| crystal | symmetry | case | functional | remark | result |
|---|---|---|---|---|---|
| Al5C3N | No. 186 | - | r²SCAN | - | highest polar longitudinal frequency 898 cm-1 |
| La2MgZrO6 | No. 14 | T = 300 K | r²SCAN | - | cubic forces at classical thermal displacements percent of harmonic 14; four phonon percent of heat carrying phonons scattering 6; tunnelling percent of conductivity 12 |
| Sr3Ta2VO9 | P-3m1 | - | r2SCAN+U | without LO-TO splitting | highest zone-center phonon frequency 847 cm-1 |
| half-Heusler TaRhSn | - | - | r²SCAN | - | powder d 68.8 pm/V; largest d with pump and harmonic polarised alike 94.0 pm/V; refractive index 4.281; Miller ratio 0.013 pm/V |
| Sr2NbVO6 | No. 87 | - | r2SCAN+U and HSE06 | - | strongest infrared line 555 cm-1; strongest infrared line's intensity 3524 km/mol; total infrared intensity 14199 km/mol; highest polar longitudinal frequency 780 cm-1 |
| δ-Ni2Al3 | No. 164 | - | r²SCAN | - | rms displacement along one axis at 298 K (Ni) 0.063 Å; rms displacement along one axis at 298 K (Al) 0.073 Å |
| Rb2Pt3S4 | No. 69 | T = 600 K | r2SCAN+rVV10 | - | cubic forces at classical thermal displacements percent of harmonic 29; four phonon percent of heat carrying phonons scattering 26; tunnelling percent of conductivity 12 |
| LaRh2P2 | No. 129 | - | r²SCAN | - | vibrational free energy (50 K) 36 meV/atom; vibrational free energy (100 K) 33 meV/atom; vibrational free energy (200 K) 17 meV/atom; vibrational free energy (298 K) -10 meV/atom; vibrational free energy (600 K) -133 meV/atom; vibrational free energy (1000 K) -356 meV/atom |